Formula, Space group, System, Functional, Remark, Result
Ca2N, "R-3m, #166", -, revPBE, -, density of states within about 0.2 eV of the Fermi energy 0.295 states/eV per atom; Fermi velocity averaged over the Fermi surface 4.704 10⁵ m/s
MoReSe4, "P-6m2, #187", -, r2SCAN meta-GGA, doubtful, density of states within about 0.2 eV of the Fermi energy 0.368 states/eV per atom; maximum atom-resolved spin moment 0.796 Bohr magnetons
IrGe, "Pnma, #62", "(001) plane strained biaxially by +1%, remaining dimensions unchanged", optB88-vdW, -, density of states within about 0.2 eV of the Fermi energy 0.576 states/eV per atom; strain energy per atom 4.099 meV atom⁻¹; mean in-plane stress (negative in compression) 3.687 GPa
Al2Ti, "Immm, #71", -, DFT (PBE), -, density of states within about 0.2 eV of the Fermi energy 0.978 states/eV per atom; Fermi velocity averaged over the Fermi surface 3.186 10⁵ m/s; free-carrier plasma energy averaged over all directions 4.919 eV; ρ_0λ averaged over transport directions 8.924 10⁻¹⁶ Ω m²
Ta2W3CN4, "I4/mmm, #139", fixed Ta2Nb3CN4 cell, r2SCAN meta-GGA, -, density of states within about 0.2 eV of the Fermi energy 0.561 states/eV per atom
SnGe7Si2, "R3m, #160", (0001)-plane biaxial strain: +1.5%, DFT (PBE), doubtful, density of states within about 0.2 eV of the Fermi energy 0.037 states/eV per atom
Fe4Pd, "I4/mmm, #139", -, DFT (PBE), -, density of states within about 0.2 eV of the Fermi energy 0.960 states/eV per atom; near-E_F spin polarization -65.91 %; maximum atom-resolved spin moment 2.851 Bohr magnetons
Mn3Fe5, "Cmm2, #35", +2.25% [100]/[001] shear strain, DFT (PBEsol), -, density of states within about 0.2 eV of the Fermi energy 1.200 states/eV per atom; near-E_F spin polarization 44.96 %; maximum atom-resolved spin moment 2.287 Bohr magnetons; strain energy per atom 2.506 meV atom⁻¹; shear component of the stress tensor 3.320 GPa
In2Cd, "I4/mmm, #139", fixed Hg2Cd cell, PBE+D4, -, density of states within about 0.2 eV of the Fermi energy 0.435 states/eV per atom
VNF, "Cmmm, #65", -, DFT (PBEsol), not the ground state, density of states within about 0.2 eV of the Fermi energy 0.414 states/eV per atom; near-E_F spin polarization 86.31 %; maximum atom-resolved spin moment 1.042 Bohr magnetons
Hf4WSi5, R-3m, at 6 GPa, DFT (PBEsol), -, density of states within about 0.2 eV of the Fermi energy 0.314 states/eV per atom
Al3Ta3C4, "P-3m1, #164", at 5 GPa, DFT (PBE), -, density of states within about 0.2 eV of the Fermi energy 0.627 states/eV per atom
Ta4VN5, P-6m2, "+1.6% biaxial strain in the (0001) plane, other dimensions held", SCAN, -, density of states within about 0.2 eV of the Fermi energy 0.058 states/eV per atom; strain energy per atom 13.01 meV atom⁻¹; mean in-plane stress (negative in compression) 12.75 GPa
NbMoN2, "P-3m1, #164", -, WC, -, density of states within about 0.2 eV of the Fermi energy 0.391 states/eV per atom; Fermi velocity averaged over the Fermi surface 6.130 10⁵ m/s
TiMoN2, "P6_3/mmc, #194", at 4 GPa, r2SCAN meta-GGA, -, density of states within about 0.2 eV of the Fermi energy 0.591 states/eV per atom
VMoO5, "I4mm, #107", -, revTPSS, -, density of states within about 0.2 eV of the Fermi energy 0.288 states/eV per atom
CsCl-type CdAg, -, -, DFT-LDA, -, density of states within about 0.2 eV of the Fermi energy 0.238 states/eV per atom; Fermi velocity averaged over the Fermi surface 15.76 10⁵ m/s
Ga3NAs2, "P3m1, #156", fixed Ga3NSb2 cell, DFT (PBEsol), -, density of states within about 0.2 eV of the Fermi energy 0.143 states/eV per atom
IrCo2Ni, "R-3m, #166", -, DFT (PBEsol), not the ground state, density of states within about 0.2 eV of the Fermi energy 1.355 states/eV per atom; Fermi velocity averaged over the Fermi surface 2.782 10⁵ m/s; near-E_F spin polarization -50.44 %; maximum atom-resolved spin moment 1.860 Bohr magnetons
CrMn2ScN, "P4/mmm, #123", -, rSCAN, -, density of states within about 0.2 eV of the Fermi energy 0.597 states/eV per atom; near-E_F spin polarization -41.89 %; maximum atom-resolved spin moment 2.290 Bohr magnetons
Mn2NiHgAl4, "Pmmm, #47", -, DFT (PBEsol), -, density of states within about 0.2 eV of the Fermi energy 0.491 states/eV per atom; near-E_F spin polarization -8.84 %; maximum atom-resolved spin moment 2.440 Bohr magnetons
Ge2MoCrTe6, -, two-dimensional (2D) nanosheet, DFT (PBE), doubtful, density of states within about 0.2 eV of the Fermi energy 0.891 states/eV per atom; near-E_F spin polarization 0.69 %
Li2AgAl, "Fm-3m, #225", -, DFT (PBE), -, density of states within about 0.2 eV of the Fermi energy 0.313 states/eV per atom; Fermi velocity averaged over the Fermi surface 10.29 10⁵ m/s; shear modulus (VRH average) 18.54 GPa; Hill Young's modulus E_H 48.78 GPa; c11 47.99 GPa; c12 42.20 GPa
NbReSi4, "C2/m, #12", -, r2SCAN meta-GGA, -, density of states within about 0.2 eV of the Fermi energy 0.161 states/eV per atom
NbTaCo2, "P4/mmm, #123", -, DFT (PBEsol), doubtful, density of states within about 0.2 eV of the Fermi energy 1.012 states/eV per atom; near-E_F spin polarization 3.81 %
CsCl-type HfCo, -, -, DFT (PBEsol), not the ground state, density of states within about 0.2 eV of the Fermi energy 1.082 states/eV per atom; Fermi velocity averaged over the Fermi surface 3.855 10⁵ m/s; near-E_F spin polarization -13.82 %; maximum atom-resolved spin moment 0.467 Bohr magnetons; free-carrier plasma energy averaged over all directions 5.936 eV; ρ_0λ averaged over transport directions 6.285 10⁻¹⁶ Ω m²
TaVS5, I4mm, at 1 GPa, DFT-LDA, -, density of states within about 0.2 eV of the Fermi energy 0.540 states/eV per atom
Ni2GeSi, "P2_1/m, #11", -, optB88-vdW, -, density of states within about 0.2 eV of the Fermi energy 0.314 states/eV per atom
LaRu2P2, "I4/mmm, #139", -, RPBE, -, density of states within about 0.2 eV of the Fermi energy 0.560 states/eV per atom
Sn2HgSeTe2, "P3m1, #156", -, DFT (PBEsol), -, density of states within about 0.2 eV of the Fermi energy 0.426 states/eV per atom
GeSSe, P3m1, -, PBE+D3(BJ), -, density of states within about 0.2 eV of the Fermi energy 0.206 states/eV per atom; shear modulus (VRH average) 20.73 GPa; Hill Young's modulus E_H 52.90 GPa; c11 122.0 GPa; c12 54.71 GPa; c13 13.61 GPa
Sc3V3Bi2, "Amm2, #38", at 2 GPa, optB88-vdW, doubtful, density of states within about 0.2 eV of the Fermi energy 1.140 states/eV per atom